H-terminated 4H-SiC(000-1) with bilayer steps, band of the Si-H stretch of SiH bonded to three C (2 modes per cell) at the reacting site before the step H* + H* → H2(g) (at two neighbouring atoms of a step's edge (Si-H and Si-H); with very narrow terraces), simulation cell of 2.6 nm²; r2SCAN+rVV10; harmonic freq. (intensity-weighted avg.): 2137 cm⁻¹; anharmonic wavenumber ν̃_anh (Morse approximation): 2057 cm⁻¹; harmonic freq. (deuterated, H → D): 1537 cm⁻¹
otherwise adsorbate-free Si(001)(2×1), band of the Ge-Si stretch of SiH bonded to Ge and two Si (mixed with the motion of the slab's own bonds; one mode per cell) at the reacting site after the step SiH2* → SiH* + H* (bridging neighbouring atoms of two dimers in one row (Si and Ge)), simulation cell of 2.4 nm²; DFT (PBEsol) (remark: the product may have lower forms; less sure, as it couples to atoms that were held); harmonic frequency ω: 299 cm⁻¹
adsorbate-free Ru(0001), gain peak (mostly the antisymmetric deformation of CH3 bonded to C) in the infrared difference spectrum (after less before, reacting groups only, field normal to the surface, 20 cm-1 line width) of the step EtSH → SEt* + H* (EtSH dissociates at a bond to H), simulation cell of 1.0 nm²; r2SCAN+rVV10 (remark: such values missed their lab check in r2SCAN+rVV10; the product may have lower forms); harmonic frequency ω: 1479 cm⁻¹
β-Si3N4 (P63/m), C on Si's site next to Mg on Si's site, charge 0, C1 symmetry, local vibrational mode: the 2nd highest of 4 found about its light atoms; PBEsol at r2SCAN's lattice (remark: further local modes may be missing); harmonic frequency ω: 1218 cm⁻¹
gaseous TiOCl, name: chlorooxotitanium; ωB97X-D3(BJ); harm. freq. (mode 1/3, ascending): 109 cm⁻¹; harm. freq. (mode 2/3, ascending): 403 cm⁻¹; harm. freq. (mode 3/3, ascending): 1077 cm⁻¹
hydroxylated (-111) surface of monoclinic HfO2 with 2.3 terminal OH/nm² and 2.3 bridging OH/nm², band of the antisymmetric Hf-O stretch of OH bonded to two Hf (mixed with the skeletal bend at Hf bonded to seven O; one mode per cell) at the reacting site after the step O-H* + HfI4 → O-HfI3* + HI, simulation cell of 1.3 nm²; rev-vdW-DF2 (remark: such values missed their lab check in r2SCAN+rVV10; the product may have lower forms; less sure, as it couples to atoms that were held); harmonic frequency ω: 447 cm⁻¹
gaseous PO2H, name: hydridodioxophosphorus; ωB97X-D3(BJ); harm. freq. (mode 1/6, ascending): 474 cm⁻¹; harm. freq. (mode 2/6, ascending): 643 cm⁻¹; harm. freq. (mode 3/6, ascending): 1018 cm⁻¹; harm. freq. (mode 4/6, ascending): 1193 cm⁻¹; harm. freq. (mode 5/6, ascending): 1513 cm⁻¹; harm. freq. (mode 6/6, ascending): 2521 cm⁻¹
alpha-Al2O3 (R-3c), pair made of a Zr-for-Al substitution and a C-for-Al substitution (Zr_Al–C_Al), charge +2, C3 symmetry, local vibrational mode: the 2nd highest of 2, mostly of atoms other than the defect's C; RPBE at r2SCAN's lattice (remark: its lab check passed, but had no case like this); harmonic frequency ω: 1028 cm⁻¹
2H-MoS2, pair made of a Nb-for-Mo substitution and a N-for-S substitution (Nb_Mo–N_S), 2H polytype, at the measured lattice, charge 0, Cs symmetry, local vibrational mode: the highest of 4; DFT (PBEsol); harmonic frequency ω: 598 cm⁻¹
ordered Hf0.5Zr0.5O2 (Pc), pair made of an interstitial H atom and a C-for-O substitution (H_i–C_O), polar orthorhombic phase, Hf and Zr in alternate (001) planes, charge +3, at a 3-fold site of O, C1 symmetry, local vibrational mode: the 5th highest of 5, an asymmetric O-C-O stretch; r2SCAN meta-GGA (remark: its lab check passed, but had no case like this; the structure may be metastable in r2SCAN); harmonic frequency ω: 886 cm⁻¹; harmonic frequency with the defect's H replaced by D: 868 cm⁻¹; ω_harm (¹²C → ¹³C at the defect's C): 865 cm⁻¹; ¹⁸O-labelled mode wavenumber in the harmonic approximation (label replacing one ¹⁶O at 1.46 Å from the C of the defect): 874 cm⁻¹
gaseous MnF2⁻, quintet, anion of: manganese difluoride; ωB97X-D3(BJ); harm. freq. (mode 1/4, ascending): 120 cm⁻¹; harm. freq. (mode 2/4, ascending): 120 cm⁻¹; harm. freq. (mode 3/4, ascending): 488 cm⁻¹; harm. freq. (mode 4/4, ascending): 614 cm⁻¹
wurtzite ZnO, pair made of an interstitial H atom and a Cu-for-Zn substitution (H_i–Cu_Zn), charge +1, Cs symmetry, local vibrational mode: the 4th highest of 4, mostly of atoms other than the defect's H, in a phonon gap; r2SCAN meta-GGA (remark: its lab check passed, but had no case like this); harmonic frequency ω: 342 cm⁻¹; harmonic frequency with the defect's H replaced by D: 331 cm⁻¹; ¹⁸O-labelled mode wavenumber in the harmonic approximation (label replacing one ¹⁶O at 0.97 Å from the H of the defect): 328 cm⁻¹
hydroxylated (101) face of α-cristobalite SiO2 with 4.9 OH nm⁻² present as single silanols, gain peak (mostly the N-C stretch of CH2 bonded to C and N) in the infrared difference spectrum (after less before, reacting groups only, field normal to the surface, 20 cm-1 line width) of the step O-H* + Hf(NEtMe)4 → O-Hf(NEtMe)3* + HNEtMe, simulation cell of 1.6 nm²; r2SCAN+rVV10 (remark: such values missed their lab check in r2SCAN+rVV10; the product may have lower forms); harmonic frequency ω: 1172 cm⁻¹
gaseous SiHF2⁺, singlet, cation of: difluorosilyl radical; ωB97X-D3(BJ); harm. freq. (mode 1/6, ascending): 328 cm⁻¹; harm. freq. (mode 2/6, ascending): 579 cm⁻¹; harm. freq. (mode 3/6, ascending): 774 cm⁻¹; harm. freq. (mode 4/6, ascending): 978 cm⁻¹; harm. freq. (mode 5/6, ascending): 1168 cm⁻¹; harm. freq. (mode 6/6, ascending): 2394 cm⁻¹
α-Ge, pair made of an interstitial H atom and a substitutional In atom (H_i–In_Ge), at the measured lattice, charge 0, Cs symmetry, local vibrational mode: the 2nd highest of 3; HSE06 hybrid DFT (remark: the cell may be too small); harmonic vibrational frequency (64-site supercell, single k-point): 707 cm⁻¹
gaseous RuFCl⁺, quartet, cation of: chlorofluororuthenium; ωB97X-D3(BJ); harm. freq. (mode 1/3, ascending): 132 cm⁻¹; harm. freq. (mode 2/3, ascending): 488 cm⁻¹; harm. freq. (mode 3/3, ascending): 754 cm⁻¹
bixbyite In2O3 (Ia-3), C-for-O substitution (C_O), charge +2, C1 symmetry, local vibrational mode: the 2nd highest of 3, mainly a stretch of O-C; r2SCAN meta-GGA (remark: its lab check passed, but had no case like this); harmonic frequency ω: 1268 cm⁻¹; ω_harm (¹²C → ¹³C at the defect's C): 1238 cm⁻¹; ¹⁸O-labelled mode wavenumber in the harmonic approximation (label replacing one ¹⁶O at 1.30 Å from the C of the defect): 1242 cm⁻¹
(2×1)-reconstructed Si0.5Ge0.5(100) surface with each dimer atom capped by a single H, gain peak (mostly the antisymmetric deformation of CH3 bonded to Si) in the infrared difference spectrum (after less before, reacting groups only, field normal to the surface, 20 cm-1 line width) of the step Si-H* + SiMe3(NMe2) → Si-SiMe3* + HNMe2, simulation cell of 1.2 nm²; r2SCAN+rVV10 (remark: one random arrangement of the alloy; the product may have lower forms); harmonic frequency ω: 1433 cm⁻¹
gaseous SnH2, name: tin dihydride; ωB97X-D3(BJ); harm. freq. (mode 1/3, ascending): 817 cm⁻¹; harm. freq. (mode 2/3, ascending): 1778 cm⁻¹; harm. freq. (mode 3/3, ascending): 1781 cm⁻¹
gaseous CuCl(OH)⁺, triplet, cation of: chloro(hydroxo)copper; ωB97X-D3(BJ) (remark: a ground state's spin is unsure); harm. freq. (mode 1/6, ascending): 73 cm⁻¹; harm. freq. (mode 2/6, ascending): 125 cm⁻¹; harm. freq. (mode 3/6, ascending): 331 cm⁻¹; harm. freq. (mode 4/6, ascending): 420 cm⁻¹; harm. freq. (mode 5/6, ascending): 531 cm⁻¹; harm. freq. (mode 6/6, ascending): 3696 cm⁻¹
gaseous AlBrI2⁺, doublet, cation of: bromodiiodoaluminium; ωB97X-D3(BJ); harm. freq. (mode 1/6, ascending): 65 cm⁻¹; harm. freq. (mode 2/6, ascending): 98 cm⁻¹; harm. freq. (mode 3/6, ascending): 122 cm⁻¹; harm. freq. (mode 4/6, ascending): 206 cm⁻¹; harm. freq. (mode 5/6, ascending): 312 cm⁻¹; harm. freq. (mode 6/6, ascending): 599 cm⁻¹
hafnon (HfSiO4), pair made of an interstitial H atom and a N-for-O substitution (H_i–N_O), charge +2, C1 symmetry, local vibrational mode: the 2nd highest of 4, a bend or wag of H across its bond to N; r2SCAN meta-GGA; harmonic frequency ω: 1436 cm⁻¹; ν̃_harm (¹⁴N → ¹⁵N at the defect's N): 1434 cm⁻¹; ¹⁸O-labelled mode wavenumber in the harmonic approximation (label replacing one ¹⁶O at 1.51 Å from the N of the defect): 1433 cm⁻¹
gaseous TaH2F, name: fluorodihydridotantalum; ωB97X-D3(BJ); harm. freq. (mode 1/6, ascending): 318 cm⁻¹; harm. freq. (mode 2/6, ascending): 387 cm⁻¹; harm. freq. (mode 3/6, ascending): 624 cm⁻¹; harm. freq. (mode 4/6, ascending): 756 cm⁻¹; harm. freq. (mode 5/6, ascending): 1818 cm⁻¹; harm. freq. (mode 6/6, ascending): 1849 cm⁻¹
AlN(0001), with OH on three in four of the top Al atoms and H2O on the rest, band of the Al-O stretch of OH bonded to Al (mixed with the motion of the slab's own bonds; 8 modes per cell), 1.0 nm² cell; rev-vdW-DF2 (remark: the slab has an unscreened polarization field); harmonic freq. (intensity-weighted avg.): 681 cm⁻¹